Computed values

We ran DD-RSH-CAM with spin-orbit coupling on LiAlI4 (lithium tetraiodoaluminate) (I-4) and found that its computed bandgap is 5.55 eV.
We ran r2SCAN on TbNi2CuSi6 (terbium nickel copper silicide) (P4/nmm) (remark: 4f levels left out) and found that its computed bandgap is 0.00 eV.
We ran HSE06 on GaAsO4 (gallium arsenate) (Cmcm) and found that its computed bandgap is 4.05 eV.
We ran HSE06 on Tl3BO3 (P63/m) and found that its computed bandgap is 2.09 eV.
We ran HSE06 on Na2LiPr3Cl12 (sodium lithium praseodymium chloride) (P1) (remark: 4f levels left out) and found that its computed bandgap is 5.74 eV.
When LiScO2 (I41/amd) is calculated with r2SCAN, the computed bandgap is 4.51 eV.
When Bi2SCl (R-3m) is calculated with HSE06, the computed bandgap is 0.00 eV.
We ran evGW0 on Zn6SnO8 (zinc tin oxide) (Fm-3m) and found that its computed bandgap is 3.56 eV.
We ran r²SCAN+rVV10 on LiSiBO4 (R-3) and found that its computed bandgap is 4.76 eV.
We ran HSE06+D3 on WO2I2 (tungsten dioxydiiodide) (Imm2) and found that its computed bandgap is 0.77 eV.
We ran HSE06 on Na5C2N7 (Cm) and found that its computed bandgap is 4.42 eV.
We ran r2SCAN on BaCuSb (barium copper antimonide) (P63/mmc) and found that its computed bandgap is 0.00 eV.